According to r2SCAN meta-GGA, AlBN2 (R3m) has a minimum optical phonon frequency ω_min at the Γ point (imaginary modes negative) of 167.7 cm⁻¹, a mean phonon thermal conductivity κph at a temperature of 300 K of 33.62 W/mK, an in-plane (⊥ c) lattice thermal conductivity at 300 K of 35.04 W/mK and an orientation-averaged phonon thermal conductivity at 300 K for isotopically pure material of 34.16 W/mK.
According to r2SCAN+D3(BJ)-ATM, Sb4O7 (P-1) has a minimum optical phonon frequency ω_min at the Γ point (imaginary modes negative) of 41.30 cm⁻¹, an average high-frequency dielectric constant of 4.920 and a polarization-averaged long-wavelength refractive index of 2.218.
According to HISS, CsTlCaBrI3 (Imm2) has a minimum optical phonon frequency ω_min at the Γ point (imaginary modes negative) of -32.94 cm⁻¹.
At the HSE06 hybrid DFT level, Ag4NiAu (P4/mmm) shows a minimum optical phonon frequency ω_min at the Γ point (imaginary modes negative) of 51.57 cm⁻¹.
According to r2SCAN meta-GGA, HgZn5S4Te2 (R3) (+4.5% shear strain between [11-20] and [0001]) has a minimum optical phonon frequency ω_min at the Γ point (imaginary modes negative) of 40.05 cm⁻¹.
At the HSE06 hybrid DFT level, pyrite-type MgO2 (-3% uniaxial strain along [001]) shows a minimum optical phonon frequency ω_min at the Γ point (imaginary modes negative) of 223.2 cm⁻¹.
According to DFT (PBEsol), EuInAlGe2 (P3m1) has a minimum optical phonon frequency ω_min at the Γ point (imaginary modes negative) of 69.93 cm⁻¹.
At the B3LYP level, Li2GeSe3 (Imm2) shows a minimum optical phonon frequency ω_min at the Γ point (imaginary modes negative) of 60.79 cm⁻¹.
At the r2SCAN meta-GGA level, BaAu2SnS2Se2 (C2) (on the lattice of BaAg2SnS2Se2) shows a minimum optical phonon frequency ω_min at the Γ point (imaginary modes negative) of 37.46 cm⁻¹.
At the DFT (PBEsol) level, Rh2B3 (P63/mmc) shows a minimum optical phonon frequency ω_min at the Γ point (imaginary modes negative) of 103.0 cm⁻¹.
According to DFT (PBEsol), TaTe4 (P4/mcc) (+1.6% uniaxial strain along [001], other dimensions held) has a minimum optical phonon frequency ω_min at the Γ point (imaginary modes negative) of 30.68 cm⁻¹.
According to DFT (PBEsol), Y4AsBiSb2 (Cmmm) has a minimum optical phonon frequency ω_min at the Γ point (imaginary modes negative) of 63.91 cm⁻¹.
According to DFT (PBEsol), BaPdAs (P-6m2) has a minimum optical phonon frequency ω_min at the Γ point (imaginary modes negative) of 83.95 cm⁻¹.
According to r2SCAN meta-GGA, Pd2CuSn4 (R-3m) (at 1 GPa) has a minimum optical phonon frequency ω_min at the Γ point (imaginary modes negative) of 52.09 cm⁻¹.
At the PET-MAD-S 1.6 (machine-learned potential) level, Ga3Al2N2As3 (I-4m2) shows a minimum optical phonon frequency ω_min at the Γ point (imaginary modes negative) of 65.29 cm⁻¹.
According to HSE06 hybrid DFT, CdRh2In (Fm-3m) has a minimum optical phonon frequency ω_min at the Γ point (imaginary modes negative) of 160.7 cm⁻¹.